{"compound": "α-cristobalite SiO2(101) terminated by 4.9 non-geminal single silanol groups per nm²", "system": "reaction O-Hf(C5H5)(NMe2)2* + H → O-Hf(C5H5)(NMe2)* + HNMe2 (ligand's removal by a hydrogen atom; following O-H* + HfCp(NMe2)3 → O-Hf(C5H5)(NMe2)2* + HNMe2; the grafted Hf is bonded to one O of the surface), 1.63 nm² surface cell", "method": "r2SCAN+rVV10", "remark": "not checked against measurements", "saddle-point energy relative to the separated reactants [eV]": -0.34}
{"compound": "bare Ru(0001)", "system": "reaction [C2H3O2]* + MoO2Cl2 → Cl* + [C2H3O2]MoO2Cl* at a full inhibitor layer of acetic acid (bound by AcOH → C2H3O2* + ½ H2; 7.6 per nm²), 1.57 nm² cell", "method": "rev-vdW-DF2//r2SCAN+rVV10", "remark": "not checked against measurements; a lower path may exist; an unconfirmed saddle", "ETS − E(separated reactants) [eV]": 1.12}
{"compound": "amorphous Si3N4 with 4.3×10¹⁴ cm⁻² NH2 and 4.3×10¹⁴ cm⁻² NH", "system": "reaction Ru(C6H6)(chd) → Ru(C6H6)* + chd (Ru(C6H6)(chd) = (benzene)(1,3-cyclohexadiene)ruthenium) at a full inhibitor layer of acetylacetone (enol) (bound by Hacac + NH2* → C5H7O2* + NH3; 3.4 per nm²), less one molecule per cell,, 1.16 nm² supercell", "method": "rev-vdW-DF2//r2SCAN+rVV10", "remark": "not checked against measurements; from a constrained structure, not a true saddle; its edge-sharing tetrahedra may be unusually reactive; one patch of a glass that a learned potential made; the slab has a lower form; the true top may be higher", "ETS − E(separated reactants) [eV]": 3.03, "reaction barrier from the adsorbed state [eV]": 3.58, "transition-state destabilization by the inhibitor (positive if raised), inhibited minus uninhibited surface at their respective best sites [eV]": 1.22}
{"compound": "amorphous HfO2 with 6.7 OH per nm²", "system": "reaction [C4H12NSi]* + Ru(tmm)(CO)3 → [C4H12NSi]Ru(tmm)(CO)2* + CO (Ru(tmm)(CO)3 = tricarbonyl(trimethylenemethane)ruthenium) at a full inhibitor layer of bis(dimethylamino)dimethylsilane (bound by SiMe2(NMe2)2 + H* → SiC4H12N* + C2H7N; 1.7 per nm²), less one molecule per cell,, 1.19 nm² cell", "method": "optB88-vdW//r2SCAN+rVV10", "remark": "not checked against measurements; an unconfirmed saddle; one patch of a glass that a learned potential made", "ETS − E(separated reactants) [eV]": 1.36, "reaction barrier from the adsorbed state [eV]": 2.41}